DFT results

Formula, System, Functional, Remark, "b(⁹¹Zr) (axial hf coupling, A∥ = a + 2b) [MHz]"
C-type Y2O3, "pair made of calcium substituting for yttrium and zirconium substituting for yttrium, charge -1, spin 1/2, on the Y site with 6 O at a mean 2.28 Å and the Y site with 6 O at a mean 2.28 Å, about C1 symmetry, nucleus: Zr with 6 O at 2.14 to 2.29 Å, part of the defect and with the most spin", PBEsol on HSE06 geometries, hardly checked against measurements for such a metal; the isotropic part lacks core polarization, -8.80